Simulation summary

PtPdNi$_2$ in R3m, (11-20) surface, 5.3 Å thick; EAM (force field); surface energy 2.16 J/m2
YLu$_3$Si$_4$ in Cm; r²SCAN+SOC; formation energy -0.87 eV/atom
WCo2Pt in I-4m2, (100) surface, 3.7 Å film; HSE06 hybrid DFT (remark: doubtful: it includes the strain energy of another functional's geometry); surface energy 2.28 J/m2
Cs$_2$TlSb in Imm2, (100) surface, 13.8 Å thick; HISS+SOC; calculated band gap 0.73 eV
TaMo in P4/nmm, (100) surface, 9.6 Å thick; EAM (force field); surface energy 2.49 J/m2
CdAt2, neutral At-on-Cd antisite in a sheet, 36-atom cell; r2SCAN meta-GGA; net spin moment of the cell 3 μB; largest spin moment on one atom 1.126 μB
ScGaAlN$_3$ in P6$_3$mc, P-for-N substitution (next to 3 Al and 1 Sc), sublattice concentration 1/18; CAM-B3LYP; calculated widest gap near the Fermi level 6.347 eV; calculated gap between filled and empty levels 6.347 eV
C15 NbCr2 in Fd-3m, Ag substituting for Nb, 1 in 8; DFT (PBEsol); density of states within about 0.4 eV of the Fermi level 0.960 states/eV per atom